DFT results

Within LDA, CaPd5 (P6/mmm) (on the lattice of SrPd5) is found to have a density of states within about 0.2 eV of the Fermi energy of 0.864 states/eV per atom.

GeBiGaTe4 (R3m) was studied in rev-vdW-DF2, where its density of states within about 0.2 eV of the Fermi energy equals 0.285 states/eV per atom.

Within revPBE, CuNiTi2O6 (R3) is found to have a density of states within about 0.2 eV of the Fermi energy of 0.428 states/eV per atom, a spin polarization near the Fermi level of -95.68 % and a largest single-site spin moment (m_max) of 1.582 μ_B.

WReTe4 (P-6m2) was studied in r2SCAN, where its density of states within about 0.2 eV of the Fermi energy equals 0.514 states/eV per atom.

Mn2Cu2GeSb (Pmm2) ((100) biaxial strain, ε = +2%) was studied in PBEsol, where its density of states within about 0.2 eV of the Fermi energy equals 0.613 states/eV per atom, its spin polarization near the Fermi level equals -3.71 %, its largest single-site spin moment (m_max) equals 3.066 μ_B, its total energy per atom referenced to zero strain equals 5.999 meV per atom and its ⟨σ∥⟩ (tension positive) equals 3.187 GPa.

Within LDA, ScHfN2F (P-6m2) is found to have a density of states within about 0.2 eV of the Fermi energy of 0.312 states/eV per atom.

Within PBE, HfZrWC (P-6m2) is found to have a density of states within about 0.2 eV of the Fermi energy of 0.905 states/eV per atom.

Within PBEsol, ZrAu2 (I4/mmm) (in the unit cell of TiAu2) is found to have a density of states within about 0.2 eV of the Fermi energy of 0.464 states/eV per atom and a Fermi velocity averaged over the Fermi surface of 2.566 10⁵ m/s.

Within LDA, TaW (Cmmm) (in the unit cell of HfW) is found to have a density of states within about 0.2 eV of the Fermi energy of 0.760 states/eV per atom and a Fermi velocity averaged over the Fermi surface of 6.318 10⁵ m/s.

RhCu3 (Cmme) (at 6 GPa) was studied in r2SCAN, where its density of states within about 0.2 eV of the Fermi energy equals 0.652 states/eV per atom.

NaGaSSe (R3m) was studied in optB88-vdW, where its density of states within about 0.2 eV of the Fermi energy equals 1.176 states/eV per atom and its Fermi velocity averaged over the Fermi surface equals 2.237 10⁵ m/s.

AuCu3-type YSn3 (-3.6% strain applied along the [111] axis) was studied in LDA (remark: doubtful), where its density of states within about 0.2 eV of the Fermi energy equals 0.486 states/eV per atom.

Within r2SCAN, a sheet of CoPd5Br2 is found to have a density of states within about 0.2 eV of the Fermi energy of 0.805 states/eV per atom, a spin polarization near the Fermi level of -47.23 % and a largest single-site spin moment (m_max) of 2.456 μ_B.

FeTe2 (P-3m1) was studied in rev-vdW-DF2 (remark: not the ground state), where its density of states within about 0.2 eV of the Fermi energy equals 1.161 states/eV per atom, its Fermi velocity averaged over the Fermi surface equals 2.547 10⁵ m/s, its spin polarization near the Fermi level equals -62.96 % and its largest single-site spin moment (m_max) equals 1.106 μ_B.

Within r2SCAN, Fe5Pt2Ni3 (P2/m) (under 12 GPa) is found to have a density of states within about 0.2 eV of the Fermi energy of 0.542 states/eV per atom, a spin polarization near the Fermi level of -48.30 % and a largest single-site spin moment (m_max) of 2.923 μ_B.

PtMn (P4/mmm) (+1% (110) biaxial strain, out-of-plane dimension fixed) was studied in r2SCAN (remark: not the ground state), where its density of states within about 0.2 eV of the Fermi energy equals 0.263 states/eV per atom, its Fermi velocity averaged over the Fermi surface equals 9.308 10⁵ m/s, its spin polarization near the Fermi level equals -9.37 % and its largest single-site spin moment (m_max) equals 4.041 μ_B. Measurements on unstrained PtMn (P4/mmm) find an ordered moment of 4.3 μB (for Mn, atomically ordered).

rhombohedral Sb (R-3m) was studied in LDA (remark: doubtful), where its density of states within about 0.2 eV of the Fermi energy equals 0.087 states/eV per atom.

Li2TiMoO6 (P4/mmm) (at 20 GPa) was studied in PBE (remark: doubtful), where its density of states within about 0.2 eV of the Fermi energy equals 0.064 states/eV per atom.

CaPbZrNbO6 (P4mm) (under 5 GPa) was studied in r2SCAN, where its density of states within about 0.2 eV of the Fermi energy equals 0.304 states/eV per atom.

Within TPSS, PtCu5Al2 (R-3m) is found to have a density of states within about 0.2 eV of the Fermi energy of 0.269 states/eV per atom.

LaYTi2O6 (P-3m1) was studied in r2SCAN (remark: doubtful), where its density of states within about 0.2 eV of the Fermi energy equals 0.395 states/eV per atom and its spin polarization near the Fermi level equals 38.52 %.

Within PBEsol, GaAlNSb (P3m1) is found to have a density of states within about 0.2 eV of the Fermi energy of 0.263 states/eV per atom.

Within r²SCAN+rVV10, TiMo2NiSi4 (Pm) (-1% strain applied along the [100] axis) is found to have a density of states within about 0.2 eV of the Fermi energy of 0.449 states/eV per atom.

ZrHf2IrSi4 (Pm) was studied in PBEsol, where its density of states within about 0.2 eV of the Fermi energy equals 0.375 states/eV per atom.

Within revTPSS, hexagonal MoP is found to have a density of states within about 0.2 eV of the Fermi energy of 0.379 states/eV per atom and a Fermi velocity averaged over the Fermi surface of 6.382 10⁵ m/s.

Within PBE, BaCuAlH6 (F-43m) is found to have a density of states within about 0.2 eV of the Fermi energy of 0.076 states/eV per atom.

VFeO3 (R3) was studied in revPBE, where its density of states within about 0.2 eV of the Fermi energy equals 0.892 states/eV per atom and its largest single-site spin moment (m_max) equals 3.615 μ_B.

Within PBEsol, HfZr3CN3 (Amm2) (-2.4% uniaxial strain along [001]) is found to have a density of states within about 0.2 eV of the Fermi energy of 0.259 states/eV per atom, a total energy per atom referenced to zero strain of 13.04 meV per atom and an applied uniaxial stress (σ > 0 for tension) of -15.16 GPa.

Within PBE, Ba2HfTaO6 (P4/mmm) (-1.2% strain applied along the [001] axis) (remark: doubtful: the k-mesh, or the interpolation on it, may be too coarse) is found to have a density of states within about 0.2 eV of the Fermi energy of 0.197 states/eV per atom.

Within r2SCAN, CdI2-type PtSe2 (remark: doubtful) is found to have a density of states within about 0.2 eV of the Fermi energy of 0.191 states/eV per atom and a Fermi velocity averaged over the Fermi surface of 4.265 10⁵ m/s.

Within PBEsol, EuZrO2Cl2 (P4mm) (remark: doubtful) is found to have a density of states within about 0.2 eV of the Fermi energy of 0.588 states/eV per atom and a spin polarization near the Fermi level of 77.07 %.

WP2 (Cmc21) (+1.12% shear deformation between [100] and [010]) was studied in PBEsol, where its density of states within about 0.2 eV of the Fermi energy equals 0.181 states/eV per atom, its total energy per atom referenced to zero strain equals 0.764 meV per atom and its shearing stress equals 1.517 GPa.